formula, symmetry, system, experiment, theory, remark, energy of formation [eV]
SiTi, Cmmm, "V_{Si} (q = 0) defect, 32-atom cell, Ti-rich", -, DFT-PBEsol, -, 1.04
SnGe2SeTe2, P3m1, "neutral Sn vacancy, 24-atom cell, from the pure elements", -, MACE-MPA-0 (machine-learned potential), -, 0.53
AlGaPSb, R3m, "Ga_{Al} (q = 0) defect, 28-atom cell, from the pure elements", -, PET-OMAD-S (machine-learned potential), -, 0.03
CaGe2O5, P-1, "V_{O} (q = 0) defect (site 5 of 5), 32-atom cell, from the pure elements", -, DFT-r2SCAN, -, 4.11
ilmenite-type LiNbO3, -, "V_{Li} (q = 0) defect, 40-atom cell, from the pure elements", -, DFT-PBEsol, -, 5.62
SeTeZn2, P-4m2, "V_{Te} (q = 0) defect, 32-atom cell, from the pure elements", -, DFT-r2SCAN, -, 3.16
fcc Cu, -, "V_{Cu} (q = 0) defect, 27-atom cell, from the pure elements", "Cu (fcc, Fm-3m): vacancy formation energy = 1.29 eV", DFT (LDA), doubtful: it includes the strain energy of another functional's geometry, 1.34
O2Sn, I4/m, "V_{Sn} (q = 0) defect, 36-atom cell, O-rich", -, MACE-MPA-0+D3(BJ) (machine-learned potential), -, 5.30
Ge6SiSn, P3m1, "Ge_{Sn} (q = 0) defect, 32-atom cell, from the pure elements", -, DFT (LDA), -, -0.21
Si2CGe, P63mc, "neutral Si vacancy (4-fold site), 32-atom cell, from the pure elements", -, DFT-r2SCAN, doubtful: it includes the strain energy of another functional's geometry, -0.05
CN2NbW2, C2, "W_{Nb} (q = 0) defect, 24-atom cell, from the pure elements", -, PET-OMat-S (machine-learned potential), -, 1.46
B20 OsSi, -, "Os_{Si} (q = 0) defect, 32-atom cell, Si-rich", -, DFT-PBE, -, 4.00
BiSbTe3, -, "neutral Sb-on-Te antisite (next to 4 Bi and 2 Sb) in a sheet, 20-atom cell, from the pure elements", -, DFT-PBE, doubtful: it includes the strain energy of another functional's geometry, 1.24
fluorite-type LaH2, Fm-3m, "neutral H interstitial, 48-atom cell, H-rich", -, DFT-PBEsol, -, -0.62
CoNiSi4, R-3m, "V_{Ni} (q = 0) defect, 24-atom cell, from the pure elements", -, DFT-PBEsol, -, 2.84
Ge4Si, C2/m, "neutral H interstitial, 30-atom cell, Si-rich", -, DFT-PBE, doubtful: it includes the strain energy of another functional's geometry, 1.40
B2NP, P3m1, "neutral B vacancy (4-fold site), 36-atom cell, from the pure elements", -, DFT-PBE, doubtful: it includes the strain energy of another functional's geometry, 0.49
AlGaN2, Cm, "V_{Ga} (q = 0) defect (site 2 of 3), 24-atom cell, from the pure elements", -, DFT-PBE, doubtful: it includes the strain energy of another functional's geometry, 7.23
Ge7Si, Cm, "Ge_{i} (q = 0) defect, 32-atom cell, Si-rich", -, DFT-PBE, -, 2.62
BiSb3SeTe5, Cm, "neutral Sb vacancy (site 3 of 3), 30-atom cell, from the pure elements", -, PBEsol+D3(BJ), doubtful: it includes the strain energy of another functional's geometry, 2.36
B4Mo, Immm, "V_{B} (q = 0) defect, 40-atom cell, B-rich", -, DFT-r2SCAN, -, 2.41
GeSb2Te4, R-3m, "Te_{Ge} (q = 0) defect, 28-atom cell, from the pure elements", -, DFT-PBE, -, 0.21
In2SeTe, P4/mmm, "Se_{In} (q = 0) defect (next to 4 Se and 2 Te), 32-atom cell, from the pure elements", -, DFT-PBEsol, doubtful: it includes the strain energy of another functional's geometry, 0.93
Co2O4Si, Fd-3m, "Si_{Co} (q = 0) defect, 28-atom cell, from the pure elements", -, DFT-r2SCAN, doubtful: it includes the strain energy of another functional's geometry, -2.10